Calculated properties

ωB97M-V//ωB97X-D3(BJ) run on W(OH)₃Cl₃ + H₂O → W(OH)₄Cl₂ + HCl (gas-phase protonolysis) finished: transmission coefficient κ (Eckart tunneling, highest TS, 100 °C) = 1.2, transmission coefficient κ (Eckart tunneling, highest TS, 200 °C) = 1.1, transmission coefficient κ (Eckart tunneling, highest TS, 300 °C) = 1.1, transmission coefficient κ (Eckart tunneling, highest TS, 400 °C) = 1.1
ωB97M-V//ωB97X-D3(BJ) run on protonolysis reaction Ga(CH₃)₃ + CH₃C(O)OH → Ga(CH₃C(O)O)(CH₃)₂ + CH₄ in the gas phase finished: transmission coefficient κ (Eckart tunneling, highest TS, 100 °C) = 1, transmission coefficient κ (Eckart tunneling, highest TS, 200 °C) = 1, transmission coefficient κ (Eckart tunneling, highest TS, 300 °C) = 1, transmission coefficient κ (Eckart tunneling, highest TS, 400 °C) = 1
ωB97M-V//ωB97X-D3(BJ) run on gas-phase reaction of dicarbonyl(cyclopentadienyl)ethylruthenium with PH₃ to form Ru(C₂H₅)(PH₂)(CO)₂ and cyclopentadiene finished: transmission coefficient κ (Eckart tunneling, highest TS, 100 °C) = 1, transmission coefficient κ (Eckart tunneling, highest TS, 200 °C) = 1, transmission coefficient κ (Eckart tunneling, highest TS, 300 °C) = 1, transmission coefficient κ (Eckart tunneling, highest TS, 400 °C) = 1
ωB97M-V//ωB97X-D3(BJ) run on gas-phase elimination of N,N'-dimethylacetamidine from Ir(Me-amd)(CO)₂ + HCOOH, forming Ir(HCOO)(CO)₂, HMe-amd: N,N'-dimethylacetamidine, Me-amd: N,N'-dimethylacetamidinate finished: transmission coefficient κ (Eckart tunneling, highest TS, 100 °C) = 1, transmission coefficient κ (Eckart tunneling, highest TS, 200 °C) = 1, transmission coefficient κ (Eckart tunneling, highest TS, 300 °C) = 1, transmission coefficient κ (Eckart tunneling, highest TS, 400 °C) = 1
ωB97M-V//ωB97X-D3(BJ) run on gas-phase addition Mo((CH3)3CN)2Cl2 + BH3 → MoH(BH2NC(CH3)3)((CH3)3CN)Cl2 finished: transmission coefficient κ (Eckart tunneling, highest TS, 100 °C) = 1, transmission coefficient κ (Eckart tunneling, highest TS, 200 °C) = 1, transmission coefficient κ (Eckart tunneling, highest TS, 300 °C) = 1, transmission coefficient κ (Eckart tunneling, highest TS, 400 °C) = 1
ωB97M-V//ωB97X-D3(BJ) run on the gas-phase protolysis SnCl4 + CH3CH(CH3)OH → Sn(CH3CH(CH3)O)Cl3 + HCl finished: transmission coefficient κ (Eckart tunneling, highest TS, 100 °C) = 1, transmission coefficient κ (Eckart tunneling, highest TS, 200 °C) = 1, transmission coefficient κ (Eckart tunneling, highest TS, 300 °C) = 1, transmission coefficient κ (Eckart tunneling, highest TS, 400 °C) = 1
ωB97M-V//ωB97X-D3(BJ) run on abstraction Al(CH₃CH(CH₃)O)(CH₃)₂ + CF₃ → Al(CH₃C(CH₃)O)(CH₃)₂ + CHF₃ in the gas phase finished: transmission coefficient κ (Eckart tunneling, highest TS, 100 °C) = 1, transmission coefficient κ (Eckart tunneling, highest TS, 200 °C) = 0.99, transmission coefficient κ (Eckart tunneling, highest TS, 300 °C) = 0.99, transmission coefficient κ (Eckart tunneling, highest TS, 400 °C) = 0.98
ωB97M-V//ωB97X-D3(BJ) run on Ni(acac)2 + SiH₂I₂ → Ni(acac)I + SiH₂IOC(CH₃)(CHC(CH₃)(O)) (gas phase), acac: acetylacetonate finished: transmission coefficient κ (Eckart tunneling, highest TS, 100 °C) = 1, transmission coefficient κ (Eckart tunneling, highest TS, 200 °C) = 1, transmission coefficient κ (Eckart tunneling, highest TS, 300 °C) = 1, transmission coefficient κ (Eckart tunneling, highest TS, 400 °C) = 1
ωB97M-V//ωB97X-D3(BJ) run on the gas-phase reaction Ru(C2H5)Cp(CO)2 + Si(NH2)4 → Ru(C2H5)(NH2)(CO)2 + Si(NH2)3(cyclo[CHCHCHCHCH]), second reactant: a molecular model of an amino group; surface modeled: silicon nitride (remark: another of the model's groups binds in the highest saddle, which may lie too low) finished: transmission coefficient κ (Eckart tunneling, highest TS, 100 °C) = 1, transmission coefficient κ (Eckart tunneling, highest TS, 200 °C) = 1, transmission coefficient κ (Eckart tunneling, highest TS, 300 °C) = 1, transmission coefficient κ (Eckart tunneling, highest TS, 400 °C) = 1
ωB97M-V//ωB97X-D3(BJ) run on gas-phase silyl group transfer between Ta(CH₃O)₅ and SiH₄ producing Ta(CH₃O)₄(SiH₃) and CH₃OH finished: transmission coefficient κ (Eckart tunneling, highest TS, 100 °C) = 1.5, transmission coefficient κ (Eckart tunneling, highest TS, 200 °C) = 1.3, transmission coefficient κ (Eckart tunneling, highest TS, 300 °C) = 1.2, transmission coefficient κ (Eckart tunneling, highest TS, 400 °C) = 1.1
ωB97M-V//ωB97X-D3(BJ) run on gas-phase protolysis WH2Cp2 + CH3C(O)OH → WH(CH3C(O)O)Cp2 + H2 finished: transmission coefficient κ (Eckart tunneling, highest TS, 100 °C) = 1.2, transmission coefficient κ (Eckart tunneling, highest TS, 200 °C) = 1.1, transmission coefficient κ (Eckart tunneling, highest TS, 300 °C) = 1.1, transmission coefficient κ (Eckart tunneling, highest TS, 400 °C) = 1.1
ωB97M-V//ωB97X-D3(BJ) run on the gas-phase protolysis GeCl2F2 + HF → GeClF3 + HCl finished: transmission coefficient κ (Eckart tunneling, highest TS, 100 °C) = 1.2, transmission coefficient κ (Eckart tunneling, highest TS, 200 °C) = 1.1, transmission coefficient κ (Eckart tunneling, highest TS, 300 °C) = 1.1, transmission coefficient κ (Eckart tunneling, highest TS, 400 °C) = 1.1